Simulation summary

formula & symmetry & functional & distance to the next valence band [eV] \\
\hline
BrI2Li2Na & Cmc21 & r2SCAN+rVV10 & 0.01 \\
AlBr2Cl2Cu & C2 & r2SCAN+rVV10 & 0.00 \\
francium lithium actinium bromide (Fr2LiAcBr6) & Fm-3m & r2SCAN+rVV10 & 0.00 \\
C7H7ClCuNO2 & P21/c & r2SCAN+rVV10 & 0.00 \\
cesium tin phosphide (Cs2SnP2) & Ibam & r2SCAN+rVV10 & 0.26 \\
potassium sodium tin bromide (KNa2Sn2Br7) & Imm2 & r2SCAN+rVV10 & 0.41 \\
La2ZnTiO6 & P21/c & r²SCAN & 0.00 \\
potassium technetium selenide (K2Tc3Se6) & C2/c & r²SCAN & 0.00 \\
C7H6O2S5 & P21 & r2SCAN+rVV10 & 0.00 \\
Lu2O2(SO4) (lutetium oxysulfate) & C2/c & r²SCAN & 0.00 \\
CsO8S2Tl & R-3 & r²SCAN & 0.00 \\
cesium silver calcium bromide (CsAgCaBr4) & P21/m & r2SCAN+rVV10 & 0.06 \\
potassium lithium hafnium oxide (KLiHfO3) & Cmcm & r²SCAN & 0.00 \\
C14H10BrNS & P-1 & r2SCAN+rVV10 & 0.00 \\
potassium neodymium holmium oxide (K3Nd2HoO6) & C2/m & r²SCAN & 0.00 \\
francium yttrium sulfide (FrYS2) & R-3m & r2SCAN+rVV10 & 0.00 \\
C2LiO6Y & C2/c & r²SCAN & 0.18 \\
thallium barium bismuth oxide (TlBa2BiO6) & C2/m & r²SCAN & 0.06 \\
Rb4Mg3Br10 & I4/mmm & r2SCAN+rVV10 & 0.00 \\
cesium rubidium palladium iodide (CsRbPdI4) & Pmmm & r2SCAN+rVV10 & 0.16 \\
magnesium rhodium selenide (MgRh2Se4) & Fd-3m & r²SCAN & 0.00 \\
Br2Ce2O17Te7 & P2/c & r²SCAN & 0.00 \\
O6TeTl6 & R-3 & r²SCAN & 0.00 \\
TlScGeSe3 & P21/m & r2SCAN+rVV10 & 0.50 \\
lanthanum magnesium telluride (La4MgTe7) & Cm & r2SCAN+rVV10 & 0.23 \\
lithium dysprosium oxide (LiDyO2) & Pnma & r²SCAN & 0.00 \\
C9H9N5O & P-1 & r2SCAN+rVV10 & 0.01 \\
Ge2Sr5Te2 & Cmce & r2SCAN+rVV10 & 0.00 \\
potassium actinium tin sulfide (KAcSnS4) & P21/m & r2SCAN+rVV10 & 0.22 \\
cesium rubidium hydride (Cs2Rb3H5) & C2/m & r2SCAN+rVV10 & 0.21 \\
AsBrHgS2 & P21/m & r2SCAN+rVV10 & 0.09 \\
cesium neodymium cadmium telluride (CsNdCdTe3) & Cmcm & r2SCAN+rVV10 & 0.06 \\